Calculated properties

When K4TeO5 (P42/mnm) is calculated with HSE06 hybrid DFT, the magnetic moment per atom is 0.00 Bohr magnetons per atom.

We ran HSE06 hybrid DFT on RbSrCl3 (R-3) and found that its magnetic moment per atom is 0.00 Bohr magnetons per atom.

When ordered Mg0.75Hg0.25Te (I-42m) is calculated with r²SCAN+rVV10, the magnetic moment per atom is 0.00 Bohr magnetons per atom.

When YTi4Co5 (P4/mmm) is calculated with r2SCAN meta-GGA (remark: the magnetic order is undecided), the magnetic moment per atom is 0.41 Bohr magnetons per atom.

When BiSbO4 (Pnna) is calculated with r²SCAN+rVV10, the magnetic moment per atom is 0.00 Bohr magnetons per atom.

When ScAsO4 (I41/a) is calculated with r²SCAN+rVV10, the magnetic moment per atom is 0.00 Bohr magnetons per atom.

When Y16Al15VO48 (P-1) is calculated with r²SCAN0 (remark: the magnetic order is undecided), the magnetic moment per atom is 0.03 Bohr magnetons per atom.

When Pd8Bi2Sb (palladium bismuth antimonide) (C2/m) is calculated with r2SCAN meta-GGA, the magnetic moment per atom is 0.00 Bohr magnetons per atom.

We ran vdW-DF3-opt2 on GaAsTe (Pnma) and found that its magnetic moment per atom is 0.00 Bohr magnetons per atom.

We ran r²SCAN+rVV10 on Al7SbSi16O42(O2)3 (P1) and found that its magnetic moment per atom is 0.00 Bohr magnetons per atom.

We ran r²SCAN+rVV10 on SrLa5Te8 (strontium lanthanum telluride) (I-4) and found that its magnetic moment per atom is 0.00 Bohr magnetons per atom.

When Zn7Hf8SbF48 (P-1) is calculated with PBE0 (remark: the magnetic order is undecided), the magnetic moment per atom is 0.02 Bohr magnetons per atom.

We ran r²SCAN+rVV10 on ZnMnB4C16N16 (P-3m1) (remark: the magnetic order is undecided) and found that its magnetic moment per atom is 0.13 Bohr magnetons per atom.

When NpH3CPO5 (P-1) is calculated with r²SCAN+rVV10, the magnetic moment per atom is 0.00 Bohr magnetons per atom.

When Y2(SeO4)3 (Pbcn) is calculated with HSE06 hybrid DFT, the magnetic moment per atom is 0.00 Bohr magnetons per atom.

We ran r2SCAN meta-GGA on LiTaPd6 (P4/mmm) and found that its magnetic moment per atom is 0.00 Bohr magnetons per atom.